{"formula": "La-doped monoclinic Hf0.5Zr0.5O2 (P21/c) with 6.25% of cation sites doped, charge-compensating O vacancies on 1.56% of O sites and uncompensated O vacancies on a further 1.56%", "case": "cell and ions relaxed to zero stress, single Hf15Zr15La2O62 SQS cell", "xc": "HSE06", "remark": "not checked against measurements", "calculated band gap (counting any defect levels) [eV]": 1.27}